We ran SevenNet-0 (machine-learned potential) on cubic NaAg$_3$HfTe$_4$ (P$\bar{4}$3m) (+1.6% axial strain in the [001] direction) and found that its strain energy per atom is 0.416 meV atom⁻¹ and its applied uniaxial stress (σ > 0 for tension) is 0.254 GPa.
We ran rigid-ion Morse (force field) on orthorhombic tridymite (SiO$_2$) (C222$_1$) ((010)-plane biaxial strain: +1.6%) and found that its strain energy per atom is 0.935 meV atom⁻¹ and its average in-plane stress (tensile positive) is 0.579 GPa.